## Ga3P2As [I-4m2], in the In3P2As lattice
MACE-MPA-0 (machine-learned potential) results
C44: 33.16 GPa
isotropic Poisson ratio (VRH): -0.022
polycrystalline longitudinal sound velocity: 4.003 km/s
polycrystalline shear wave velocity: 2.861 km/s
Debye temperature derived from elastic moduli: 305.1 K

## zinc blende tin monocarbide
DFT-r2SCAN results
hole effective mass m_h* harmonically averaged over directions: 0.185 mₑ
Hill shear modulus: 92.58 GPa
E_Hill: 226.5 GPa
C11: 216.1 GPa
C12: 96.58 GPa

## TiSnSSe3, two-dimensional crystal
PBEsol+SOC results
DOS near E_F (about ±0.2 eV): 0.201 states/eV per atom

## Fe2PtNi5 [Pmm2], +1% [001] uniaxial strain
EAM (force field) results
elastic strain energy: 0.284 meV/atom
tension-positive uniaxial stress: 0.839 GPa

## TaNbW2 [Pm]
PBE+SOC results
theoretical band gap E_g: 0.00 eV

## PtCo3Ge4 [Pm]
rSCAN results
remark: doubtful
DOS near E_F (about ±0.2 eV): 0.416 states/eV per atom

## GeSc2SeTe3 [Imm2], +4.5% biaxial strain in the (100) plane
MACE-MPA-0 (machine-learned potential) results
elastic strain energy: 26.68 meV/atom
mean biaxial stress (tension positive): 2.953 GPa

## PtAgCuIn [Pmmm]
DFT-PBEsol results
DOS near E_F (about ±0.2 eV): 0.378 states/eV per atom
mean Fermi speed: 7.802 10⁵ m/s

## MgSiNSb [P3m1], uniaxial strain ∥ [0001]: +2%, transverse dimensions constant
DFT-PBEsol results
wavenumber of the lowest-lying optical phonon at the Brillouin zone centre (negative if imaginary): 113.9 cm⁻¹

## CrNbVN3 [P-62m]
revPBE results
remark: doubtful: it includes the strain energy of another functional's geometry
total-energy difference E − E(ordered P-6): -1.379 meV/atom

## Hf3Au4 [R-3], in the Th3Au4 lattice
DFT-r2SCAN results
theoretical band gap E_g: 0.00 eV

## TaMoSe4, two-dimensional crystal, uniaxially strained in-plane by +2%, normal to a shortest lattice vector
DFT (LDA) results
workfunction: 5.70 eV